Simulation summary

intermetallic SrCa4Mg, thin film exposing the (110) face, about 8 Å thick (on the ordered crystal's own axes), with Cd for the outermost Ca by AM05 => electronic density of states near the Fermi level (within about 0.2 eV) 0.888 states/eV per atom
intermetallic Fe2Pd8Au, thin film exposing the (001) face, about 12 Å thick (on the ordered crystal's own axes), with Pt for the outermost Pd by WC => electronic density of states near the Fermi level (within about 0.2 eV) 0.734 states/eV per atom, electron spin polarization in an energy window around E_F -41.82 %, maximum site-projected spin moment 3.502 μ_B
YAuSi (yttrium gold silicide) [P-62m, hexagonal], (10-10) face, 18.0 Å film by DFT (PBEsol) => electronic density of states near the Fermi level (within about 0.2 eV) 0.310 states/eV per atom
PtCu [I41/amd], (001) surface, 3.8 Å film by DFT (r2SCAN) => electronic density of states near the Fermi level (within about 0.2 eV) 1.043 states/eV per atom
Mg4PdAl, (100) film, about 10 Å thick, with In for the outermost Mg by rev-vdW-DF2 => electronic density of states near the Fermi level (within about 0.2 eV) 0.408 states/eV per atom
CoTiRhSe4 [Cm], (010) surface, 5.2 Å film by DFT (PBEsol) => electronic density of states near the Fermi level (within about 0.2 eV) 0.513 states/eV per atom, electron spin polarization in an energy window around E_F -16.38 %, maximum site-projected spin moment 0.274 μ_B
RuCu2Al6 [P-3m1], (10-10) surface, 10.5 Å film by hybrid DFT (HSE06) => electronic density of states near the Fermi level (within about 0.2 eV) 0.349 states/eV per atom
Ca2LaN2 (calcium lanthanum nitride) [R-3m, rhombohedral], (11-20) face, 3.7 Å film by HISS => electronic density of states near the Fermi level (within about 0.2 eV) 0.196 states/eV per atom